Calculated properties

Compound & Space group & System & Theory & Remark & Result \\
\hline
wurtzite GaN & P63mc & Be on Ga's site next to Si on Ga's site, charge 0, Cs symmetry, local vibrational mode: the highest of 9, mainly a stretch of N-Si & r2SCAN & - & fractional contribution to the kinetic energy of the mode from one nitrogen atom located 1.76 Å from the defect silicon 0.58; fractional contribution of the defect's silicon atom to the kinetic energy of the mode 0.24; fractional contribution of the defect's beryllium atom to the kinetic energy of the mode 0.04; tilt of the defect Si atom's oscillation direction away from the c-axis 75 degrees \\
Si(110), with one H on each top Si atom & - & etch step (*Si)(*SiH)SiBr2 → the surface without it + SiBr2(g) (SiBr2 leaving; once the site has reacted with 1 HBr), 1.25 nm² cell & rev-vdW-DF2//r2SCAN+rVV10 & r2SCAN+rVV10 missed its lab check on desorption & energy change on reaction to the separated products 0.98 eV; desorption energy of the gas-phase product 0.48 eV \\
(V_S + 2H) defect near the interface of amorphous SiO$_{2}$ with a MoS$_{2}$ monolayer & - & 1.5 Å into the monolayer MoS2 from interface 1 & HSE06+D3(BJ) & one site in one model; this method missed its lab check & a$_{iso}$ (95Mo, atom with the most spin, q = -1) 50.9 MHz \\
reaction AlH(EtCp)* → AlH* + (EtCp)* on Al/Ru-terminated RuAl(110) & - & - & harmonic transition-state theory on r2SCAN+rVV10//rev-vdW-DF2 & the same calculation in rev-vdW-DF2 missed its lab check on barriers; an adsorbate's ring lies on the surface, and has nearly left its metal; the slab's lower magnetic state isn't used & decadic logarithm of the forward rate coefficient in s⁻¹ at 200 °C 7.4; decadic logarithm of the forward rate coefficient in s⁻¹ at 300 °C 8.6; decadic logarithm of the forward rate coefficient in s⁻¹ at 400 °C 9.5 \\